Calculated properties

Crystal & Space group & System & Method & Remark & Result & experimental value \\
\hline
NaPrTe2 & Fd-3m & Pr on Na's site & r2SCAN+rVV10 with HSE06 band edges & further charges may be stable; 4f levels left out & double donor level (2+/+) above Ev 1.49 eV; double donor level (2+/+) below Ec 0.14 eV & - \\
ZnAl₂O₄ spinel & Fd-3m, no. 227 & Zn antisite on the Al site (Zn(Al)) & r2SCAN with HSE06 band edges & further charges may be stable & acceptor level (0/-) above Ev 1.88 eV; acceptor level (0/-) below Ec 4.11 eV & - \\
AgTaO3 & R-3c & Sr on Ag's site & HSE06 & further charges may be stable & donor level (+/0) above Ev 3.37 eV; donor level (+/0) below Ec 0.00 eV & - \\
monoclinic HfO2 & P21/c & La on Hf's site next to Sr on Hf's site & PBE0 & the host may rearrange around La_Hf–Sr_Hf(-1) & transition level (-/3-) above Ev 2.00 eV & - \\
ZnS & P3m1, no. 156 & Cu-for-Zn substitution (Cu(Zn)), Wyckoff position 1b at (1/3, 2/3, 0.75) & HSE06 & - & acceptor level (0/-) above Ev 1.09 eV; acceptor level (0/-) below Ec 2.29 eV & ZnS (phase not stated): defect level above the valence band = 1250 meV (for Cu, acceptor), defect level above the valence band = 1.3 eV (for Cu, acceptor, approximate) \\
Er₂MgSe₄ spinel & - & Mg antisite on the Er site (Mg(Er)) & DD-RSH-CAM & further charges may be stable; 4f levels left out & acceptor level (0/-) above Ev 0.40 eV; acceptor level (0/-) below Ec 2.23 eV & - \\
BiZn₂VO₆ & P-1, no. 2 & N-for-O substitution (N(O)), lattice site 2i, frac. coords [0.44, 0.62, 0.19] & DD-RSH-CAM & - & donor level (+/0) above Ev 0.74 eV; donor level (+/0) below Ec 4.43 eV; acceptor level (0/-) above Ev 2.08 eV; acceptor level (0/-) below Ec 3.09 eV & - \\
MoSeS & P-6m2, no. 187 & Se antisite on the Mo site (Se(Mo)), Wyckoff position 1a (0, 0, 0) & r2SCAN+rVV10 with HSE06 band edges & further charges may be stable & acceptor level (0/-) above Ev 0.67 eV; acceptor level (0/-) below Ec 0.31 eV & - \\